First-principles data

## bare cubic TaN(100), distorted, reaction Mo(C6H6)2 → Mo(C6H6)* + C6H6*, 1.54 nm² cell
rev-vdW-DF2//r2SCAN+rVV10 results
remark: not checked against measurements; a structure isn't fully relaxed; its electronic state is in doubt; the ideal slab's distortion is peculiar to this cell
reaction energy (from the separated reactants to the adsorbed products): -3.59 eV

## bare Ru(10-10), reaction MoCl5 → MoCl4* + Cl* at a full inhibitor layer of (dimethylamino)trimethylsilane (bound by SiMe3(NMe2) → SiC5H14N* + ½ H2; 2.2 per nm²), less one molecule per cell,, 0.92 nm² cell, gas at 10 Pa
transition-state theory on rev-vdW-DF2//r2SCAN+rVV10 results
remark: not checked against measurements; its electronic state is in doubt; r2SCAN+rVV10's magnetism here may be an artefact; the product can fall back, so it assumes a further step that takes 1 s; with estimated vibrations
log10 of the net rate per site in s⁻¹, ignoring competing reactions (250 °C): 1.0
log10 of the net rate per site in s⁻¹, ignoring competing reactions (400 °C): 0.9
log10 of the net rate per site in s⁻¹, ignoring competing reactions (550 °C): 0.8

## pristine Cu(111), reaction [C8H17S]* + RuO4 → [C8H17S]ORuO3* at a full inhibitor layer of 1-octanethiol (bound by OctSH → C8H17S* + ½ H2; 6.1 per nm²), 1.48 nm² surface unit cell, gas-phase pressure of 10 Pa
transition-state theory on r2SCAN+rVV10 results
remark: not checked against measurements; from a constrained structure, not a true saddle; the top may be a constrained point on the way into the layer; with estimated vibrations
log10 of the net rate per site in s⁻¹, ignoring competing reactions (150 °C): -17.1
log10 of the net rate per site in s⁻¹, ignoring competing reactions (250 °C): -13.7
log10 of the net rate per site in s⁻¹, ignoring competing reactions (350 °C): -11.4

## amorphous HfO2 with 6.7 OH per nm², reaction [C8H17O3P]H* + Hf(NMe2)4 → [C8H17O3P]Hf(NMe2)3* + HNMe2 (Hf(NMe2)4 = tetrakis(dimethylamido)hafnium) at a full inhibitor layer of octylphosphonic acid (bound by OctPO3H2 + OH* → PC8H17O3* + H* + H2O; 5.0 per nm²), less one molecule per cell,, 1.19 nm² cell, gas at 10 Pa
transition-state theory on optB88-vdW//r2SCAN+rVV10 results
remark: not checked against measurements; from a constrained structure, not a true saddle; one patch of a glass that a learned potential made; the reference layer relaxed to a lower form; with estimated vibrations
log10 of the rate constant of the reaction from the adsorbed state in s⁻¹ (250 °C): -38.5

## W(110), with half a layer of O in threefold hollows (2×1), HfCl4 adsorbed on a full inhibitor layer of aniline (bound by aniline → C6H6N* + ½ H2; 3.5 per nm²), less one molecule per cell,, 1.70 nm² cell, gas at 10 Pa
transition-state theory on r2SCAN+rVV10 results
remark: not checked against measurements; the inhibitors move aside, over an unknown barrier; with estimated vibrations
log10 of the equilibrium fractional coverage by the intact molecule, ignoring reactions (250 °C): -5.5

## TiN(111), with a full layer of O in the places of the next N, and H on one O in three, carrying the product of O-H* + Ru(EtCp)2 → O-Ru(EtCp)* + EtCpH, reaction Ru(EtCp)* + H2 → RuH(EtCp)* + H* (with that H on an atom that held the fragment), 0.93 nm² cell
optB88-vdW//r2SCAN+rVV10 results
remark: not checked against measurements; the precursor's own reaction is doubtful; the reference surface relaxed to a lower form
activation barrier (from the adsorbed state): 0.60 eV
transition-state energy (relative to the separated reactants): 0.46 eV
reaction energy (from the separated reactants to the adsorbed products): 0.38 eV

## a-SiO$_{2}$ with a surface OH coverage of 4.1 per nm², reaction O-[C3H9Si]* + GaMe3 → O-GaMe2* + [C3H9Si]Me (GaMe3 = trimethylgallium) at a full inhibitor layer of (dimethylamino)trimethylsilane (bound by SiMe3(NMe2) + H* → SiC3H9* + C2H7N; 2.8 per nm²), less one molecule per cell,, 1.45 nm² surface unit cell, gas-phase pressure of 10 Pa
transition-state theory on ωB97M-V//r2SCAN+rVV10 results
remark: not checked against measurements; includes a rearrangement of the surface; one patch of a glass that a learned potential made; the slab has a lower form; with estimated vibrations
log10 of the net rate per site in s⁻¹, ignoring competing reactions (150 °C): -20.6
log10 of the net rate per site in s⁻¹, ignoring competing reactions (250 °C): -17.1
log10 of the net rate per site in s⁻¹, ignoring competing reactions (350 °C): -14.6

## amorphous MoO3 with 4.1 OH per nm² (a model of molybdenum's native oxide), reaction O-H* + HfCl4 → O-HfCl3* + HCl at a full inhibitor layer of ethanol (bound by EtOH + OH* → C2H5O* + H2O; 3.4 per nm²), 1.46 nm² cell, gas at 10 Pa
transition-state theory on optB88-vdW//r2SCAN+rVV10 results
remark: not checked against measurements; from a constrained structure, not a true saddle; one patch of a glass that a learned potential made; with estimated vibrations
log10 of the rate constant of the reaction from the adsorbed state in s⁻¹ (250 °C): 3.5